DFT results

monoclinic Cu$_2$HgSnSe$_3$S (Cm) by SOGGA -> formation energy referenced to the I$\bar{4}$2m phases of Cu$_2$HgSnSe$_4$ and Cu$_2$HgSnS$_4$ 1.505 meV/atom
niobium (Nb), (001)-oriented film, approx. thickness 14 Å, Mo instead of the outermost Nb by HSE06 -> vacuum work function 4.40 eV
rhombohedral CoPdO$_3$ (R$\bar{3}$), V$_{Pd}^{0}$ center, 40-atom supercell, elemental reference states by SCAN+rVV10 (remark: doubtful: it includes the strain energy of another functional's geometry) -> E$_f$ 0.00 eV
Ti8In (I4/mmm) by PBEsol -> DOS within ~0.4 eV of E$_F$ 1.304 states/eV per atom